Calculated properties

Ca3CdO4 (Pmmm) by r2SCAN => static dielectric constant 15
MnCo2Pd (P4mm) by r2SCAN (remark: doubtful: it relaxed to a cell whose proportions differ from the given one's by over 8%) => net magnetic moment 2.0 μB/atom
ordered Mg0.5Hg0.5GeTe2 (P2/m) by PBEsol => mean distance from the Ge site to its 6 nearest neighbours 2.944 Å
MoO3-II, +3% (001) biaxial strain by rVV10 => energy relative to the unstrained cell 13.11 meV/atom, mean in-plane stress, positive in tension 5.086 GPa
MgCd4Se2Te3 (R3m), at 2 GPa by r2SCAN (remark: without LO-TO splitting) => highest zone-center phonon frequency 289 cm-1
MgAgGaSe2S (P1) by r2SCAN => formation energy -0.9 eV/atom
CuHg2GaTe4 (I-4) by GAM => volume 35 Å³/atom
Ba2IrNiO6 (Fm-3m), biaxially strained by +3% in the (001) plane, cell otherwise fixed by PBEsol => spin polarisation near the Fermi level 46.67 %, largest spin moment on one atom 1.647 μB
ordered Ta0.5Nb0.5Rh2Al3 (I4/mmm) by optPBE-vdW => density of states within about 0.4 eV of the Fermi level 0.386 states/eV per atom
ZrHgSe2 (R-3m) by r2SCAN => lowest optical phonon at the zone centre (negative if imaginary) 19.27 cm⁻¹
ZnN (F-43m) by SCAN => volume 12 Å³/atom
PdTaNbS4Se2 (Cm) by r²SCAN+D3(BJ) => density 6.097 g/cm³, mean distance to the nearest neighbour 2.425 Å, lattice constant a 12.15 Å, lattice constant b 3.301 Å, lattice constant c 9.965 Å, β of the conventional cell 114.7 °